Simulation summary

Cs₂PoI₆ in Fm-3m, No. 225 by r2SCAN+rVV10 -> computed Kane energy at the minimum direct band gap 3.49 eV, computed optical absorption edge minus bandgap 0.34 eV
Rb2LuSi4O10F in P21/m by r2SCAN, quasi-harmonic to first order -> α_V/3 at 300 K (r2SCAN) 9.9 ppm/°C, r2SCAN average linear TEC in the range 300–1000 K 11.2 ppm/°C, average Grüneisen parameter at 300 K (r2SCAN) 0.86, thermal pressure coefficient αK_T at 300 K calculated with r²SCAN 1.61 MPa/K
Ba2NiTiO5 in P63/mmc by r2SCAN+rVV10 -> formation energy -2.73 eV per atom
La₃Mg₂Ag₃Cd in Amm2, No. 38 by anisotropic Eliashberg theory in r2SCAN -> Tc within anisotropic Migdal-Eliashberg theory at the r2SCAN level 2.4 K